Calculated properties

solid Fe(C19H33)(C5H5) (C19H33 has SMILES CCCCCCCCCCCCCCc1ccc[cH-]1), molecular crystal, space group C2/c, 4 formula units per primitive cell by rev-vdW-DF2 → Fe-C bond length (avg.) 2.036 Å, nearest C–H distance between neighboring molecules 2.55 Å, shortest intermolecular hydrogen–hydrogen contact distance 2.26 Å, shortest intermolecular carbon–carbon contact distance 3.45 Å, nearest Fe–C distance between neighboring molecules 4.21 Å
amorphous HfO2 with 6.7 OH per nm², reaction O-H* + Ta(NtBu)(NEt2)3 → O-Ta(NtBu)(NEt2)2* + HNEt2 (first ligand exchange), 1.19 nm² cell by rev-vdW-DF2//r²SCAN+rVV10 (remark: r2SCAN+rVV10 missed its lab check on barriers; a barrierless path may exist; crowded by its periodic images; one patch of a glass that a learned potential made; other bonds change too) → energy barrier of the reverse surface reaction, from adsorbed products 0.81 eV
the reaction Al(CH2CHCH2)I* → AlI* + CH2CHCH2* on Al-terminated NiAl(100) by harmonic transition-state theory on RPBE//rev-vdW-DF2 (remark: the saddle has no imaginary mode on a rigid slab; the barrier may be too low, as DFT didn't follow the whole path) → lg(k<sub>fwd</sub>/s⁻¹) at 200 °C 9.8, lg(k<sub>fwd</sub>/s⁻¹) at 300 °C 10.3, lg(k<sub>fwd</sub>/s⁻¹) at 400 °C 10.7, log10 of the reverse rate constant in s⁻¹ at 300 °C, per site at unit coverages 1.4
InN (P63mc) with O on 6.25% of the N sites (2.0×10²¹ cm⁻³), periodic array of neutral dopants, at the undoped r2SCAN lattice, no spin-orbit coupling by r2SCAN meta-GGA (remark: the same calculation in HSE06 missed its lab check) → free-carrier optical mass for light polarised along c (rigid-band host, equal electron concentration) 0.549 m_0, optical effective mass normal to c of the undoped host at the same electron density in the rigid-band approximation 0.590 m_0
fcc Cu Σ13 (320)[001] symmetric tilt grain boundary containing Ga, area per solute atom of 0.69 nm² by r2SCAN meta-GGA (remark: this method missed its lab check) → energy change on moving the solute from a substitutional site in bulk Cu to the most stable segregation site -0.20 eV
amorphous In-Ga-Zn oxide (In:Ga:Zn = 2:1:3), Zn atom (bonded to 4 O at 1.90 to 2.02 Å) (the higher in coupling of 2 such), defect-free, quenched sample 3 by r2SCAN meta-GGA (remark: such values missed their lab check; a learned potential made the glass) → nuclear quadrupole coupling constant C_Q of ⁶⁷Zn 14.4 MHz, electric field gradient asymmetry parameter 0.55
bare, distorted (100) surface of cubic TaN, intact adsorbed Sn(NMe2)4, coverage 0.65 × 10¹⁴ cm⁻² by r²SCAN on r²SCAN+rVV10 geometries (remark: the thin slab distorts; the surface is metastable, as it has a lower form; at best metastable, as a reacted form is lower) → work function with the adsorbate present 2.75 eV
4H-carborundum, P<sub>C</sub>–Sc<sub>Si</sub> pair, on the quasi-cubic site of C and the quasi-cubic site of Si, net spin 1 μB at charge +1 and 0 μB at charge 0 by r2SCAN meta-GGA → ΔQ (+1/0) 0.77 amu^½ Å, maximum displacement of any atom between the q = +1 and q = 0 geometries 0.09 Å
P substituting for Mo at the coincidence interface of tetragonal MoSi2(110) with Si-terminated 3C-SiC(111), one solute atom per 0.71 nm², matched at 4:9 surface cells, rotated by 0.1°, SiC strained by -2% and -2.3% by r2SCAN meta-GGA (remark: not checked against measurements; an idealized interface, with no sites tried inside the SiC) → surface segregation energy of a substitutional solute from bulk MoSi<sub>2</sub> onto the MoSi<sub>2</sub> fracture surface (< 0 when bound) -4.47 eV
gas-phase abstraction Ni(EtCp)2 + OH → Ni(cyclo[C(CH2CH2)CHCHCHCH])(EtCp) + H2O by PW6B95-D3(BJ)//ωB97X-D3(BJ) (remark: the same calculation in ωB97M-V missed its lab check on transition metals' reaction enthalpies) → ΔH of reaction at 298 K -67.3 kJ/mol
the reaction CHCC(O)CHCHCC* → CCCHCHCO* + CHC* on Rh(100) by r²SCAN+rVV10//rev-vdW-DF2 (remark: the same calculation in rev-vdW-DF2 missed its lab check) → forward barrier E<sub>a</sub>,fwd, referenced to the adsorbed reactant 0.79 eV
amorphous SiO2 with 4.1 F per nm², ligand transfer F* + HCOOH → HCOO* + HF, which hands HCOO to a top Si atom (originally bonded to 3 O and 1 F), 1.45 nm² cell by transition-state theory on ωB97M-V//r²SCAN+rVV10 with a CCSD(T) cluster correction (remark: r2SCAN+rVV10 missed its lab check on barriers; one patch of a glass that a learned potential made; the surface is metastable, as it has a lower form) → log10 of the reaction rate per free site (s⁻¹) from the gas at 1 Torr and 150 °C -7.2, log10 of the reaction rate per free site (s⁻¹) from the gas at 1 Torr and 250 °C -5.7, log10 of the reaction rate per free site (s⁻¹) from the gas at 1 Torr and 350 °C -4.6, log10 of the first-order rate constant in s⁻¹ for reaction of the adsorbed reactant at 150 °C -2.6, log10 of the first-order rate constant in s⁻¹ for reaction of the adsorbed reactant at 250 °C 0.0, log10 of the first-order rate constant in s⁻¹ for reaction of the adsorbed reactant at 350 °C 1.8